LaO8Ta2Y (C2, monoclinic)
functional: MACE-MPA-0 (machine-learned potential)
lowest ω_opt(Γ) (< 0 if imaginary): 96.64 cm^-1